Crystal & Space group & System & Theory & Remark & Result \\
\hline
CHCHCCHC* → CHCHCCC* + H* on Al/Cu-terminated η2-CuAl(001) (axes b < c < a) & - & - & rev-vdW-DF2 & - & C–H distance in the transition state, breaking bond 1.72 Å; abs(ν_imag) at the TS, rigid slab 732 cm-1; net QTAIM charge on the adsorbate in the transition state -2.98 e; zero-point energy correction to the forward activation energy -0.16 eV \\
SiH3SiH2SiH2 on Si-precovered (8.9 nm⁻²), Si-terminated Mo3Si(110) & - & periodic surface cell of 1.35 square nanometres & rev-vdW-DF2 & - & net adsorbate charge (Bader partitioning of the electron density) -0.23 e; work function shift upon adsorption -0.08 eV; highest harmonic vibrational frequency of the adsorbate 2153 cm-1 \\
•N≡Ga2Al dangling bond with an added F, near the interface of Si3N4 on polar-face Al0.25Ga0.75N & - & distance from interface 2 1.1 Å, within Al0.25Ga0.75N, (000-1) N-face in contact with Si3N4 & r²SCAN & one site in one model; shallow levels aren't counted; a lower structure may be missing; the passivant doesn't stay bonded at the defect; the defect moves or rebonds away from this site; the carrier is trapped on other atoms nearby & thermodynamically stable charge state for E_F at the Al0.25Ga0.75N valence band maximum 4 e; stable charge q at the Al0.25Ga0.75N conduction-band edge Fermi level position -2 e \\
amorphous In-Zn oxide (In:Zn = 1:2) & - & O atom (bonded to 2 In and 2 Zn; 3.41 Å from the defect) at an O vacancy with one H 2.4 Å away (charge -1; as H on metal; the missing O was bonded to 2 In and 2 Zn; the metals nearest to the vacant site are In at 1.8 Å, Zn at 2.2 Å, In at 2.4 Å, Zn at 2.4 Å and Zn at 3.5 Å) & LAK on r2SCAN geometries & such values missed their lab check; a learned potential made the glass; it may ionize in a larger cell; metals trap two of the electrons, and in HSE06 such forms are almost never as stable as charge +1 & ¹⁷O quadrupolar coupling constant C_Q 2.23 MHz \\
bare ZrN(100) & - & ordered monolayer of the phosphonic acid C18H39O3P (R-PO(OH)2 → RPO3H* + ½ H2, R = octadecyl) & optB88-vdW on rev-vdW-DF2 geometries & not checked against measurements; a small difference, which magnifies errors & differential reaction energy per molecule from 3.18 to 3.82 molecules/nm² (negative = favorable) -6.9 eV; differential reaction energy per molecule from 3.82 to 4.77 molecules/nm² (negative = favorable) -5.8 eV \\
α-Al2O3 & No. 167 & hafnium–oxygen complex (Hf(Al)–O(i)), charge state +1 & r²SCAN & such values missed their lab check & initial-state chemical shift of the oxygen 1s binding energy for one atom 2.8 Å from the centre of the defect, referenced to the perfect lattice 0.57 eV; initial-state chemical shift of the oxygen 1s binding energy for one atom 3.0 Å from the centre of the defect, referenced to the perfect lattice 0.65 eV; initial-state chemical shift of the oxygen 1s binding energy for one atom 3.1 Å from the centre of the defect, referenced to the perfect lattice 0.50 eV; initial-state chemical shift of the oxygen 1s binding energy for one atom 3.3 Å from the centre of the defect, referenced to the perfect lattice 0.22 eV; initial-state chemical shift of the oxygen 1s binding energy for one atom 3.4 Å from the centre of the defect, referenced to the perfect lattice 0.44 eV; initial-state chemical shift of the oxygen 1s binding energy for one atom 3.7 Å from the centre of the defect, referenced to the perfect lattice 0.60 eV \\
hydroxylated wz-ZnO(0001) (5.6 μ-OH nm⁻²) & - & surface Zn atom (bonded to 3 O, and to O of the adsorbate; 1.2 Å below the adsorbate-free surface's top heavy atom) beside the adsorbed product of the step O-SnCl3* + H2O → O-SnCl2(OH)* + HCl (earlier: SnCl4 binds at O-H and loses Cl as HCl), 0.92 nm⁻² coverage & HSE06 ΔSCF on r2SCAN+rVV10 geometries & its lab check passed, but had no case like this; the slab has an unscreened polarization field; the slab's own field lowers the top's lines by roughly 0.2 eV against the substrate's; its calibration, in a metal, may not carry over; the product may have lower forms & binding energy E_b of the zinc 2p3/2 level with respect to the vacuum level of the surface without adsorbates (calibrated to one measured line) 1024.38 eV \\
Pca2₁ HfO2 with 6.25% Sc on cation sites, compensated by vacancies on 1.56% of O sites & - & +2% biaxially strained (001) film, disorder represented by a single Hf30Sc2O63 SQS, concerted polarization flip via Pbcm as the oxygens pass between cations from one side of their plane to the other & LDA & not checked against measurements & ferroelectric switching energy barrier 157.6 meV per formula unit; energy of the polarization-reversed state with respect to the starting state, for a fixed dopant arrangement 2.0 meV per formula unit; half the switched polarization along c 67.8 μC cm⁻² \\
SiO2(0001) (α-quartz, 9.7 F per nm²) after adsorbing 1.4 HF per nm² & - & in-plane supercell area: 1.44 nm2 & HSE06//r2SCAN+rVV10 & a rebuilt layer, which a real surface needn't reach & vacuum-level shift ΔE_vac from the unmodified surface, with the slab-interior potential as reference -0.19 eV \\
the reaction Ru(acac)2(CO)2* → Ru(acac)2(CO)* + CO* on Ru(0001) precovered with 3.8 NH per nm² & - & 1.59 nm² cell, acac: acetylacetonate & harmonic transition-state theory on RPBE//rev-vdW-DF2 & may be too fast, as any rise to the separated fragments isn't counted; the reactant is unbound in this method, so this means little & log10 of the forward rate coefficient in s⁻¹ at 200 °C 11.6; log10 of the forward rate coefficient in s⁻¹ at 300 °C 11.9; log10 of the forward rate coefficient in s⁻¹ at 400 °C 12.1 \\
Σ9 (221) symmetric tilt grain boundary about the [1-10] axis in CsCl-type NiAl with Mn in place of Al & - & 1.35 at/nm² of solute & PBEsol + Landauer transport & the same calculation in r2SCAN missed its lab check on pure metals' clean boundaries; a lower structure may exist; what a magnetic solute adds depends strongly on the functional; may not be converged & segregation-induced change in GB specific resistance 0.030 fΩ m²; specific resistance (resistance × area) 1.09 fΩ m²; mean probability of electron backscattering at the interface 53.8 %; Landauer conductance per unit area 0.4919 ×10¹⁵ S/m² \\
a free-standing (010) film of 6 cation layers cut from monoclinic (P21/c) Hf0.5Zr0.5O2 & - & Hf and Zr in alternate planes, with 1 × (3 O replaced by 2 N) on each face per 27 Å² cell & LDA on r2SCAN+rVV10 geometries & not checked against measurements & absolute difference in E_vac between the top and bottom surfaces 0.08 eV \\